DFT results

formula  space group  system  theory  remark  result  expt.
AgCuNiSn  F-43m  (110) surface, 4.4 Å film  DFT (PBE)  -  density of states N(E) averaged over approximately E<sub>F</sub> ± 0.2 eV 0.623 states/eV per atom  -
orthorhombic GeSc<sub>2</sub>SeS<sub>3</sub>  Imm2, no. 44  -  PET-OMAD-S (machine-learned potential)  -  enthalpy of formation -1.35 eV/atom  -
titanium mononitride  -  (001) face, 6.4 Å film  DFT (PBE)  -  density of states N(E) averaged over approximately E<sub>F</sub> ± 0.2 eV 0.403 states/eV per atom  -
Hf2SiAs3  P-4m2  -  r2SCAN meta-GGA  -  a 3.643 Å; cell length c 8.165 Å  -
orthorhombic InAl<sub>2</sub>P<sub>3</sub> (indium aluminum phosphide)  Imm2, no. 44  (010) face, 11.9 Å film  r2SCAN meta-GGA  doubtful: it includes the strain energy of another functional's geometry  surface energy γ 1.03 J/m^2  -
tetragonal YScN<sub>2</sub> (yttrium scandium nitride)  P4/mmm, no. 123  (110) face, 4.7 Å film  DFT (PBEsol)  -  calculated smallest direct gap 0.271 eV  -
Sb2Te3  -  sheet  DFT (PBE)  -  EA 4.19 eV  -
Ge<sub>2</sub>Sb<sub>4</sub>Se<sub>3</sub>Te<sub>5</sub>  -  neutral vacancy on the Te sublattice (site 1 of 5) in a sheet, 28-atom cell  DFT (PBEsol)  doubtful  ionization potential 5.51 eV  -
tetragonal intermetallic RhPt  P4/mmm, no. 123  (110) face, 7.7 Å film  DFT (PBEsol)  -  mean nearest-neighbour distance 2.678 Å; film thickness measured between the outermost atomic centers 5.660 Å; shortest nearest-neighbor distance 2.676 Å  -
rhombohedral Zn<sub>3</sub>Al<sub>2</sub>S<sub>6</sub> (zinc aluminum sulfide)  R3, no. 146  As substitutional on S (site 3 of 4), 1 in 18  mBJ  -  total spin moment per cell 1 μ_B; maximum atom-resolved spin moment 0.412 μ_B  -
monoclinic hafnium trisulfide  P2<sub>1</sub>/m, no. 11  free-standing 2D crystal, 3 layers  r2SCAN+D3(BJ)  -  calculated electronic band gap 1.45 eV  bulk HfS3 (ZrSe3 type, P21/m): optical gap 2.8 eV (optical absorption)
YScO3  P-1  neutral Y vacancy, 30-atom cell, from the pure elements  DFT (PBEsol)  doubtful: it relaxed to a cell whose proportions differ from the given one's by over 8%  E<sub>form</sub> 12.22 eV  -